Calculations on tetragonal Sc₂ZrC₄ in P4/mmm with DFT (PBEsol) yield a shear modulus G of 77 GPa and a Young's modulus of 201 GPa.